DFT results

HSE06 gives the Y<sub>3</sub>PtPd<sub>2</sub>Sn<sub>3</sub>(10-10) surface [P-62m] (film thickness 12.9 Å) a work function Φ of 3.10 eV.
r²SCAN+D3(BJ) gives Sn substituting for Ga (site 3 of 6) in InGa3N4 [P3m1] (1 in 18) (remark: doubtful: it includes the strain energy of another functional's geometry) a ΔE<sub>sub</sub> of 2.55 eV.
AM05 predicts that neutral N at an interstitial site (N<sub>i</sub>) in SrMg<sub>6</sub>Al<sub>2</sub> [P4/mmm] (pure-element reservoirs, 72-atom supercell) (remark: doubtful: it includes the strain energy of another functional's geometry) has a formation enthalpy of -1.21 eV.
r2SCAN predicts that the LiUN<sub>2</sub>(0 0 1) surface [I4<sub>1</sub>/amd] (film thickness 5.5 Å) has a maximum local spin moment of 1.077 μB.
HISS predicts that the CaC<sub>4</sub>O<sub>4</sub>(1 1 0) surface [I4<sub>1</sub>/amd] (film thickness 4.9 Å) has a valence band maximum below the vacuum level of 8.50 eV.
MS-B86bl predicts that a neutral O vacancy in a sheet of H3OBr (35-atom cell, from the pure elements) (remark: doubtful: it includes the strain energy of another functional's geometry) has a formation enthalpy of 4.33 eV.
PET-OMat-S (machine-learned potential) predicts that a vanadium-on-Ti substitution in A15 Ti<sub>3</sub>Pd (on 1 of 24 sublattice sites) has a ΔE<sub>sub</sub> of 0.29 eV.
r2SCAN predicts that a neutral Al-on-Nb antisite defect (AlNb) in AlNbO<sub>4</sub> [F-43m] (pure-element reservoirs, 24-atom supercell) has a formation enthalpy of 5.53 eV.
CHGNet 0.3.0 (machine-learned potential) predicts that Sr<sub>2</sub>V<sub>2</sub>O<sub>7</sub> [C2/m] has a Hill-averaged shear modulus G<sub>H</sub> of 17.62 GPa, a Hill-averaged Young's modulus of 47.57 GPa, a Hill-averaged Poisson ratio of 0.350, a longitudinal acoustic velocity (polycrystalline average) of 4.740 km s⁻¹, an isotropic aggregate V<sub>S</sub> of 2.278 km s⁻¹ and a Debye temperature from elastic wave velocities of 294.9 K.
OFR2 gives In substituting for Si (next to 1 Si, 5 Ti and 3 Zr) in Zr2Ti3Si4 [P21/c] (1 in 16) a DOS within ~0.4 eV of E<sub>F</sub> of 0.650 states/eV per atom.
r2SCAN gives Sr2FeO3 [Immm] a net magnetic moment μ of 0.67 μB per atom.
PBEsol predicts that Cu substituting for Ge in GeS2 [I-42d] (1 in 10) has a ΔE<sub>sub</sub> of 2.84 eV.
r2SCAN gives the Ta<sub>5</sub>Sn(0 1 0) surface [Cmmm] (film thickness 13.7 Å) a DOS within ~0.2 eV of E<sub>F</sub> of 0.861 states/eV per atom.
r2SCAN gives a Si-on-Ge substitution (SiGe) (site 2 of 5) in Sn<sub>2</sub>Ge<sub>5</sub> [P-1] (on 1 of 20 sublattice sites) a unit-cell edge length a of 4.175 angstrom, a b lattice parameter of 5.939 angstrom, a c lattice constant of 15.10 angstrom, an average of the 4 shortest interatomic distances from the doping site of 2.446 angstrom and a ΔV<sub>atom</sub>/V<sub>atom</sub> of -0.551 %.
HSE06 predicts that Hg<sub>3</sub>Zn<sub>4</sub>Te<sub>7</sub> [P1] has a calculated maximum gap around the Fermi energy of 1.030 eV and a calculated HOMO-LUMO gap of 1.030 eV.
r2SCAN predicts that a neutral Pd monovacancy (VPd) in Ti<sub>4</sub>Co<sub>3</sub>Pd [R-3m] (calculated in a cell of 32 atoms) (remark: doubtful) has an average nearest-neighbor outward relaxation at the defect site of -0.060 angstrom and a maximum atomic displacement in the host lattice of 0.164 angstrom.